DFT results

With PET-OMAD-S (machine-learned potential), we obtain for a neutral sulfur monovacancy (site 4 of 4) in ordered PtSSe₀.₅Te₀.₅ (P3m1, no. 156) (36-atom cell, from the pure elements) (remark: doubtful: it includes the strain energy of another functional's geometry) a ΔEf of 1.49 eV.
With r²SCAN+D3(BJ), we obtain for neutral interstitial tin in SnZnKCs (P2₁/m, no. 11) (32-atom cell, from the pure elements) a ΔEf of 1.08 eV.